Calculated properties

Calculations on Mg2CdZnSe3S (Cm, No. 8) with HISS (remark: doubtful: it includes the strain energy of another functional's geometry) yield a mixing energy relative to Mg2CdZnSe4 and Mg2CdZnS4 in the Cm structure of -7.218 meV atom⁻¹.
Calculations on Mg2CdZnSeS3 (Cm, No. 8) with vdW-DF-C09 yield a mixing energy relative to Mg2CdZnSe4 and Mg2CdZnS4 in the Cm structure of 4.291 meV atom⁻¹.
With r2SCAN+D3(BJ)-ATM, we obtain for Mg2CdZnSe2S2 (Cm, No. 8) (remark: doubtful: it includes the strain energy of another functional's geometry) a mixing energy relative to Mg2CdZnSe4 and Mg2CdZnS4 in the Cm structure of 4.748 meV atom⁻¹.